Simulation summary

Task: estimate the DFT-r2SCAN result for the (210) surface plane of Y2Si2O7 (yttrium disilicate) (space group Pnma, no. 62) (O-terminated, with O and O beneath).
Answer: filled surface states above valence top 0.61 eV, empty surface states below conduction bottom 0.58 eV and tensile surface stress averaged over directions 0.2 N/m

Q: What does DFT-r2SCAN give for YAg3P2S8(001) surface (space group C2/c, no. 15) (P-terminated, with 2 S and S beneath, from the bulk band edges)?
A: The electron affinity is 3.3 eV.

Q: What does r2SCAN with HSE06 band edges give for F on S's site in Ag4P2S7 (space group C2/c) (site 8f at 0.0 0.37 0.6)?
A: The transition level above valence band (+1/-1) is 1.65 eV and the transition level below conduction band (+1/-1) is 1.25 eV.

Q: What does DFT-HSE06 give for the (011) surface of K(H2SO4)(HSO4) (space group P21/c) (ending in H over 2 O and H, from the bulk band edges)?
A: The electron affinity is 0.6 eV.

Task: estimate the r2SCAN with HSE06 band edges result for a Na atom occupying a Ta lattice site (Na(Ta)) in B-tantalum pentoxide (space group C2/c, no. 15).
Answer: transition level above valence band (0/-1) 1.69 eV and transition level below conduction band (0/-1) 3.00 eV

Task: estimate the DFT-r2SCAN result for a chemically disordered alloy of Gd2Ti1.25Sn0.75O7 (space group Fd-3m, no. 227).
Answer: volume 12 Å³/atom

Task: estimate the r2SCAN with HSE06 band edges result for a Mg atom occupying an Al lattice site (Mg(Al)) in AlSnSbO6 (space group P-31c, no. 163) (remark: further charges may be stable).
Answer: zero phonon line (electron capture at charge 0) 2.29 eV, relaxation energy (electron capture at charge 0) 1.07 eV, mean phonon energy (electron capture at charge 0) 56 meV, lower bound on the Huang Rhys factor (electron capture at charge 0) 19.2, classical barrier to nonradiative capture (electron capture at charge 0) 0.35 eV and emission peak if radiative (electron capture at charge 0) 1.22 eV

Task: estimate the DFT-r2SCAN result for HfTi3O8(01-1) surface (space group P-1, no. 2) (TiO-terminated, with half a layer of O and 2 O beneath, from the bulk band edges).
Answer: ionization energy 7.7 eV